DFT results

NpB2 in P6/mmm
functional: DFT-r2SCAN
resistivity times mean free path along worst axis: 12.2 ×10⁻¹⁶ Ω m²
spin polarisation of current: -14 %

CoIr$_3$ in Pmm2
functional: DFT-r2SCAN
resistivity times mean free path along worst axis: 8.82 ×10⁻¹⁶ Ω m²
spin polarisation of current: -5 %

AgAl in Pmmn
functional: DFT-r2SCAN
resistivity times mean free path along worst axis: 15.4 ×10⁻¹⁶ Ω m²

Y$_3$AgS in Pnma
functional: r2SCAN+rVV10
resistivity times mean free path along worst axis: 137 ×10⁻¹⁶ Ω m²

Zr$_4$Ru$_3$Rh in Pmmm
functional: DFT-r2SCAN
resistivity times mean free path along worst axis: 16.0 ×10⁻¹⁶ Ω m²

Y$_8$CTe$_3$S$_3$ in R-3m
functional: r2SCAN+rVV10
resistivity times mean free path along worst axis: 99.7 ×10⁻¹⁶ Ω m²

Mn2FeCo2IrAl2 in P-4m2
functional: DFT-r2SCAN
resistivity times mean free path along worst axis: 22.0 ×10⁻¹⁶ Ω m²
spin polarisation of current: 98 %

Ba$_4$Sr$_4$Ca$_5$ in I4/m
functional: DFT-r2SCAN
resistivity times mean free path along worst axis: 98.7 ×10⁻¹⁶ Ω m²
spin polarisation of current: 51 %